DFT results

Within r²SCAN, LaFeCN (#129) is found to have a volume per atom of 12.2 A^3/atom.

Hf2ZrO (C2) was studied in LAK, where its electronic density of states near the Fermi level (within about 0.4 eV) equals 0.505 states/eV per atom.

The point defect W_Ta^{0} (site 1 of 2) in Ta2NbWS8 (#25) (24-atom supercell, referenced to the pure elements) was studied in DFT-LDA (remark: doubtful: it includes the strain energy of another functional's geometry), where its ΔE_f equals 0.78 eV.

Within N12-SX, the (010) facet of Ag2Zn2TeO6 (#12) (4.6 Å thin film) is found to have a theoretical direct gap E_g,dir of 2.884 eV.

The point defect V_Se^{0} (site 1 of 2) in Cd2ZnS2Se (#8) (calculated in a cell of 24 atoms) was studied in GW (G0W0@r2SCAN), where its theoretical largest gap near E_F equals 1.968 eV and its theoretical ε(lowest unoccupied) − ε(highest occupied) equals 1.968 eV.

Within r2SCAN+SOC, Cd substituting for Ag in AgInSn2 (P4/mmm) (1 in 9) (remark: doubtful) is found to have an electronic density of states near the Fermi level (within about 0.4 eV) of 0.373 states/eV per atom.

The (010) facet of Rh6NiAl5 (#65) (18.8 Å thin film) was studied in N12, where its theoretical band gap equals 0.00 eV.

A sheet of SrInBF6 (P1) (1 layer) was studied in HSE (remark: doubtful: it includes the strain energy of another functional's geometry), where its formation energy from the elements equals -3.05 eV atom⁻¹.